Calculated properties

Calculations on the aqueous conversion of [Cd(C6H4O2)(H2O)3] (distorted square pyramidal, singlet, ligand bound by 2 phenolic O) to [Cd(C6H5O2)(OH)(H2O)3] (trigonal bipyramidal, singlet, ligand bound by 1 phenolic O, protonated at phenolic O) (balanced by liquid water; ligand, in any protonation state: catecholate) with ωB97M-V/SMD//B3LYP-D4 with no outer waters (remark: not checked against measurements) yield a change in standard Gibbs free energy at 25 °C of 19.6 kJ/mol. Calculations on the gas-phase unimolecular decomposition of the Ru(OH)₂ cation to the Ru(OH) cation and neutral OH with ωB97M-V//ωB97X-D3(BJ) (remark: not checked against measurements; a ground state's spin is unsure) yield a 0 K dissociation energy of 2.88 eV. With r2SCAN+rVV10//rev-vdW-DF2, we obtain for atomic fluorine adsorbed as a layer on Ir(111) (1.03 nm² cell) an average formation energy per adsorbed species at 1.0 per square nanometre, relative to F₂ in the gas phase of -2.66 eV, an average formation energy per adsorbed species at 3.9 per square nanometre, relative to F₂ in the gas phase of -2.67 eV, an average formation energy per adsorbed species at 5.8 per square nanometre, relative to F₂ in the gas phase of -2.65 eV, an average formation energy per adsorbed species at 7.8 per square nanometre, relative to F₂ in the gas phase of -2.65 eV, an average formation energy per adsorbed species at 9.7 per square nanometre, relative to F₂ in the gas phase of -2.63 eV and an average formation energy per adsorbed species at 11.6 per square nanometre, relative to F₂ in the gas phase of -2.62 eV. Calculations on the P-vacancy pair (P_Si–V_Si) in 4H-SiC (4H polytype, charge -1, spin 1, on the hexagonal site of Si and the quasi-cubic site of Si, about Cs symmetry, nucleus: C with 3 Si at 1.82 Å, 3.32 Å from the atom with the most spin) with r2SCAN on HSE06 geometries (remark: in a test radical the isotropic part was over 25% off the all-electron value) yield a carbon-13 contact hyperfine coupling of 71.3 MHz and an anisotropic ¹³C HFC A_aniso (A∥ = A_iso + 2A_aniso) of 19.2 MHz. Calculations on Co/Co(10-10), single adatom with transition-state theory on RPBE (remark: the same calculation in r2SCAN+rVV10 missed its lab check on barriers) yield a k_hop per path along the easiest direction (T = 25 °C) of 9.1e+09 s⁻¹, a k_hop per path along the easiest direction (T = 100 °C) of 3.1e+10 s⁻¹ and a k_hop per path along the easiest direction (T = 250 °C) of 1.3e+11 s⁻¹. Calculations on the F + Hf system (two neutral atoms in free space) (lowest electronic state found, relative to the separate atoms) with scalar-relativistic PBE0 (remark: not checked against measurements; lacks spin-orbit coupling, which matters here) yield an interatomic potential at 1.4 Å of 0.299 eV, an interatomic potential at 1.5 Å of -3.286 eV and an interatomic potential at 1.6 Å of -5.319 eV. Calculations on wurtzite-structure Al₀.₆₇Sc₀.₃₃N with 8.33% of its cation sites occupied by La (stress-free, one quasi-random Al28Sc16La4N48 cell) with r2SCAN (remark: not checked against measurements) yield an a-axis lattice parameter of 3.334 Å and a lattice parameter c of 5.114 Å. With r2SCAN, we obtain for a vacancy of La in hexagonal La2O3 in P-3m1 (net spin 0 μB at charge -1 and 1 μB at charge -2, in a metastable form at charge -2) (remark: one charge is never the lowest (negative U); the carrier changes its orbital on the way; one vibration describes it poorly; the host also self-traps holes; from an extrapolated curve; such barriers missed their lab check, and real ones can be far lower) a hole capture barrier E_b (classical, CCD, initial charge state q = -2) of 0.16 eV and a non-radiative hole-capture barrier by Marcus theory, starting from charge state -2 of 0.20 eV. With r2SCAN-D4//PBE0-D3(BJ), we obtain for the gas-phase reaction SnH3Br → SnH2 + HBr (remark: not checked against measurements; the saddle lies below the separated products) a single-step enthalpy barrier at 298 K of 169.1 kJ/mol. With r2SCAN+SOC + Boltzmann transport with a constant mean free path, we obtain for Ga₂PtLi in Fm-3m, no. 225 (r2SCAN structure) (remark: not checked against measurements) a relative resistivity change in a transverse magnetic field (orbital effect, averaged over three axes, B times mean free path of 100 T nm) of 0.59 %, a relative resistivity change in a transverse magnetic field (orbital effect, averaged over three axes, B times mean free path of 1000 T nm) of 21 %, an orbital Δρ_∥/ρ_0 averaged over three axes at Bℓ = 100 T·nm of 0.52 % and an orbital Δρ_∥/ρ_0 averaged over three axes at Bℓ = 1000 T·nm of 18 %. Calculations on the F-vacancy pair (F_N–V_Ga) in wurtzite GaN in P6₃mc, no. 186 (net spin 1 μB at charge 0 and 0 μB at charge -1) with r2SCAN (remark: such values missed their lab check) yield a Franck–Condon relaxation energy in charge state 0 after a vertical transition from charge state -1 of 0.34 eV, a Huang–Rhys S of the final charge state 0 after a vertical transition at the geometry of charge state -1 of 7.7, a 1D effective phonon energy ħΩ, charge 0, 0/-1 CCD of 32 meV, a Franck–Condon relaxation energy in charge state -1 after a vertical transition from charge state 0 of 0.50 eV, a Huang–Rhys S of the final charge state -1 after a vertical transition at the geometry of charge state 0 of 11 and a 1D effective phonon energy ħΩ, charge -1, 0/-1 CCD of 39 meV. With r2SCAN + transition-state theory with r2SCAN vibrations, we obtain for the Cu vacancy on the Al/Cu-terminated (20-1) surface of C2/m CuAl (ideal cut, cell with β = 125°) (remark: this method missed its lab check on pure metals' adatoms; a lower path may exist; a lower form of the defect may exist; another, rearranged cut of this plane is lower; this ideal face wouldn't be stable in equilibrium) a log10 of the defect diffusivity perpendicular to [0-10] in cm²/s at 300 °C of -13.1, a log₁₀ δD (surface mass transport, cm³/s, 100 °C, across [0-10], stoichiometric) of -31.3, a log₁₀ δD (surface mass transport, cm³/s, 300 °C, across [0-10], stoichiometric) of -23.0 and a log₁₀ δD (surface mass transport, cm³/s, 400 °C, across [0-10], stoichiometric) of -20.7. Calculations on the aqueous conversion of [SrF(OH)(H2O)6] (distorted dodecahedral, singlet) to [SrF(OH)(H2O)5] (capped trigonal prismatic, singlet) (balanced by liquid water) with LC-ωPBE-D3(BJ)/SMD//B3LYP-D4 with no outer waters (remark: not checked against measurements) yield a change in standard Gibbs free energy at 25 °C of -0.3 kJ/mol. Calculations on the silicon nitride wet-etch step in which aqueous H₃O⁺ breaks the Si-N bond of the model cluster Si(NHSiH₃)F₂-NHSiH₃ by acid hydrolysis (3 further explicit waters, etchant at 1 mol/L, an alternative to the lowest path found, associative path) with PBE0-D3(BJ)/SMD//B3LYP-D4 (remark: this method missed its lab check; ωB97M-V's Si-N barriers are far below those from measured etch rates) yield an activation free energy at 25 °C (largest rise from the reactants or any earlier minimum) of 58.6 kJ/mol. Calculations on an O atom (bonded to 1 Ga and 2 Zn; to 1 In, 1 Ga and 1 Zn without the defect; 2.91 Å from the defect) at an O vacancy holding one H (charge -1; as H on metal; the missing O was bonded to 1 Ga and 2 Zn; nearest metals Ga at 1.8 Å, Zn at 2.1 Å, In at 2.5 Å, Zn at 3.0 Å and Zn at 3.4 Å) in amorphous InGaZnO₄ with r2SCAN (remark: not checked against measurements; a learned potential made the glass; metals trap two of the electrons, and in HSE06 such forms are almost never as stable as charge +1; includes a lasting rearrangement of the glass; without the cell's charged background, about 0.2 eV higher per unit of positive charge; with the core hole its sign may differ) yield an initial-state O 1s core-level binding energy shift relative to the O average in the defect-free film of -0.45 eV and an initial-state O 1s core-level binding energy shift relative to the same atom in the defect-free structure of -0.72 eV. With r2SCAN molecular dynamics, we obtain for the recoil ejection of SiF2 from the surface of α-quartz SiO2(0001) with 9.7 geminal silanols per nm², then modified (OH replaced by F: 6.3 per nm²) (kick along the outward normal to the group SiF2 as a whole, which has 2 Si-O bonds to the surface and whose Si lies 1.28 Å below the highest atom, 1.44 nm² cell at 0 K, one trajectory after a recoil of 17.77 eV) (remark: may be off, as the trajectory didn't conserve energy well) an E_k of SiF₂ normal to the surface (t = 278.23 fs) of 0.19 eV and an E_k of SiF₂ normal to the surface (t = 344.23 fs) of 0.37 eV.